{"formula": "isolated neutral V–Re atom pair", "case": "energies in the center-of-mass system, classical scattering by the repulsive branch of the lowest state identified", "xc": "scalar-relativistic MP2", "remark": "not checked against measurements; far from CCSD(T), as second order isn't enough", "elastic momentum-transfer cross section Qm at 100 eV [Å²]": 3.76, "elastic momentum-transfer cross section Qm at 300 eV [Å²]": 2.56, "elastic momentum-transfer cross section Qm at 1000 eV [Å²]": 1.50, "elastic momentum-transfer cross section Qm at 3000 eV [Å²]": 0.820}